Simulation summary

At the PBEsol level, SnSrZn4 (F-43m, #216) shows a wavenumber of the lowest-lying optical phonon at the Brillouin zone centre (negative if imaginary) of 67.26 cm⁻¹.
At the r²SCAN level, AlPd6Y2 (C2/m, #12) shows an average Pd-site bond length (first coordination sphere) of 2.839 angstrom.
According to PBEsol, AsC2SeSn4 (P-6m2, #187) has a density of electronic states g(E) within roughly 0.2 eV on either side of the Fermi level of 0.258 states/eV per atom.
At the HSE06 level, Mn5SeTe4 (I-4m2) (remark: not the ground state) shows an atomic volume of 31.6 Å^3/atom.
According to WC, CaO10SrTi4 (P1, #1) (remark: doubtful: it includes the strain energy of another functional's geometry) has a heat of formation of -3.29 eV/atom.
At the QSGW level, HfKLaO6Ti (F-43m, #216) shows a theoretical VBM–CBM gap of 4.93 eV.
According to r2SCAN+D3(BJ), C20H20F6O4PS12 (P-1) (at 1 GPa) (remark: without LO-TO splitting) has a highest Γ-point phonon frequency of 3180 cm⁻¹.
According to r2SCAN+rVV10, hcp elemental iron (ε_[1-100] = +3%, uniaxial) has a density of electronic states g(E) within roughly 0.2 eV on either side of the Fermi level of 1.151 states/eV per atom, a ⟨v_F⟩ of 3.694 10⁵ m/s, an E_strained − E_unstrained of 13.58 meV per atom and an applied uniaxial stress (σ > 0 for tension) of 14.47 GPa.
According to HSE06, Hg2Pb2SSe3 (P3m1, #156) has an atomic volume of 33.3 Å^3/atom.
At the PET-OMAD-S (machine-learned potential) level, MgAgCl3 (R-3) shows an atomic volume of 21.6 Å^3/atom.
At the HSE06 level, La2ScAlO6 (C2/m) shows a theoretical minimum direct band gap of 5.570 eV and a hole effective mass (harmonic mean over directions) of 1.399 m₀.
At the vdW-DF-C09 level, MoWB4 (R-3m) (R-3m order with 0% unlike pairs) shows a density of electronic states g(E) within roughly 0.4 eV on either side of the Fermi level of 0.287 states/eV per atom.
At the PBEsol level, cubic titanous fluoride shows a θ_D from elastic constants of 544.0 K.
At the PBEsol level, La2Sn2O7 (Fd-3m) (+3% uniaxial strain along [110], other dimensions held) shows an E_strained − E_unstrained of 9.796 meV per atom and an applied uniaxial stress (σ > 0 for tension) of 7.598 GPa.
At the HSE06 level, Co3Ir3TaW (Amm2, #38) (under 5 GPa) shows a theoretical VBM–CBM gap of 0.00 eV.
At the PET-MAD-S 1.6 (machine-learned potential) level, AlBi2Ga5In2P6 (Pm, #6) shows a VRH shear modulus G of 32.39 GPa, an isotropic Young's modulus in the Voigt–Reuss–Hill (VRH) scheme of 82.50 GPa, a Voigt-Reuss-Hill Poisson ratio ν_VRH of 0.273, a longitudinal sound velocity v_l (polycrystalline) of 4.487 km s⁻¹, a transverse acoustic velocity v_T in polycrystalline form of 2.506 km s⁻¹ and a θ_D from elastic constants of 286.6 K.